DFT results

a ZrSe3/Cu2WS4 van der Waals heterostructure was studied in r2SCAN+rVV10, where its binding energy Eb equals 13.31 meV Å⁻², its interlayer distance equals 3.39 Å and its interfacial dipole shift equals -0.071 eV.
the interface of HgxMg1−xS (x = 0.5625) with HgxMg1−xS (x = 0.25), (001) orientation, at the in-plane lattice constant of Hg0.25Mg0.75S was studied in HSE06+SOC, where its CBO (second layer relative to the first layer) equals 0.663 eV, its VBO (first layer relative to the second layer) equals 0.454 eV, its calculated energy gap of the first layer equals 1.778 eV and its calculated energy gap of the second layer equals 2.896 eV.
Within r2SCAN+rVV10, cubic HfO2(110) (distorted by relaxation) on Au(110) (remark: an idealized interface; this method failed its lab check) is found to have an inverse areal capacitance of the interface with ions held fixed of 1.7 m²/F and a clamped-ion equivalent oxide thickness change ΔEOT of 0.6 Å.
Within r2SCAN+rVV10, Mg2PN3(100) on NiF2(101) is found to have an ideal work of separation of 2.21 J m⁻², a shortest nearest-neighbour distance across the interface of 1.90 Å and an interface dipole (ID) of -2.76 eV.
a-Al0.7Ta0.3O1.31N0.33 on a GaN substrate was studied in dielectric-dependent PBE0 (remark: a learned potential made the glass), where its calculated Eg of the dielectric equals 5.427 eV.
P4/mmm TaRu(111) on C2/m Sc2Si2O7(010) was studied in r2SCAN+rVV10, where its shortest nearest-neighbour distance across the interface equals 1.98 Å and its interface dipole (ID) equals 0.95 eV.
TiAl3(112) on ScAl3N4(010) [wurtzite (11-20)] was studied in r2SCAN+rVV10, where its shortest nearest-neighbour distance across the interface equals 1.93 Å and its interface dipole (ID) equals 1.43 eV.
Within r2SCAN+rVV10, Im-3m Na(100) on R-3m CuGaO2(01-12) (remark: this method failed a lab check: work of separation) is found to have an ideal work of separation of 0.64 J m⁻².
Within r2SCAN, RuGa on ZnTe(110) is found to have an interface energy per unit area of 0.88 J m⁻².
Within r2SCAN, a crystalline Mo3Hf/a-HfO2 gate stack (remark: a learned potential made the glass) is found to have a separated-electrode WF of 4.393 eV and a rigid work of separation of 2.837 J m⁻².
amorphous Al0.6Zr0.4O1.7 on 4H-SiC was studied in r2SCAN with hybrid band edges (remark: a learned potential made the glass; this method failed a lab check: barrier for electrons), where its conduction-band offset ΔEc (insulator relative to the semiconductor) equals 1.16 eV.
Within r2SCAN+rVV10 with HSE06 band edges, ZnGeN2(010) on top of tetragonal HfO2(100) is found to have a VBO (film relative to the substrate) of 1.72 eV and a CBO (film relative to the substrate) of -1.32 eV.
Within r2SCAN+rVV10, the TaFe2Te3 homobilayer (remark: this method failed a lab check: work of separation) is found to have a W_sep of 0.338 J m⁻².
a ScAl3(110)/PaOBr3(001) stack was studied in r2SCAN+rVV10 with HSE06 band edges (remark: this method failed a lab check: a barrier's change between two metals on one substrate), where its Schottky barrier to the conduction band equals 0.47 eV and its Schottky barrier to the valence band equals 2.33 eV.
Within r2SCAN, the InAlP2(110)–Gd3Si5 interface is found to have an interface energy per unit area of 0.06 J m⁻².
a crystalline Hf/a-HfO2 gate stack, with 2 interfacial O atoms per nm² was studied in r2SCAN with HSE06 band edges (remark: a learned potential made the glass; doubtful), where its Schottky barrier to the valence band equals 4.412 eV.
a HfH2(112)/GeAsSe(001) stack was studied in r2SCAN+rVV10 with HSE06 band edges (remark: this method failed a lab check: a barrier's change between two metals on one substrate), where its Schottky barrier to the conduction band equals 1.03 eV and its Schottky barrier to the valence band equals 1.25 eV.
P63/mmc Hf(0001) on R-3m Ba2NF(10-14) was studied in r2SCAN+rVV10 (remark: this method failed a lab check: work of separation), where its ideal work of separation equals 1.87 J m⁻².
CdZnTe2(001) [zincblende (100)] on top of AgInTe2(001), coincidence cell 4 was studied in r2SCAN+rVV10 (remark: not checked against measurements), where its VBO (film relative to the substrate) equals -0.30 eV and its CBO (film relative to the substrate) equals 0.43 eV.
Within a dielectric-dependent hybrid+SOC, CaSnO3/KNbO3 on CaSnO3(001) is found to have a VBO (first layer relative to the second layer) of -0.772 eV, a calculated energy gap of the first layer of 4.986 eV and a calculated energy gap of the second layer of 2.936 eV.
Within r2SCAN+rVV10, AlB2(0001) on MgPdF6(01-12) (remark: this method failed a lab check: work of separation) is found to have an ideal work of separation of 7.74 J m⁻².
Within r2SCAN with HSE06 band edges, the AlN(0001)–RhSn2 interface (remark: this method failed its lab check) is found to have a Schottky barrier to the conduction band of 2.39 eV and a Schottky barrier to the valence band of 3.22 eV.
Within r2SCAN+rVV10 with HSE06 band edges, a Ti2InN(0001)/BiGaO3(001) stack (remark: this method failed a lab check: a barrier's change between two metals on one substrate) is found to have a Schottky barrier to the conduction band of 0.76 eV and a Schottky barrier to the valence band of 2.19 eV.
PdGa5 on InGaP2(110) was studied in r2SCAN, where its interface energy per unit area equals 0.21 J m⁻².